crystal; space group; theory; result
Mo2WTiSi4; Pmm2; GGA-PBEsol; bulk elastic modulus 198 GPa
NaIF6; R-3; PBEsol+SOC; lowest ω_opt(Γ) (< 0 if imaginary) 36.88 1/cm